Simulation summary

In3AlGa2Se6, atomically thin sheet
functional: PBE
remark: doubtful: the cell and its end members may not have kept one structure
mixing energy relative to isostructural InGaSe2 and InAlSe2 sheets: -2.936 meV atom⁻¹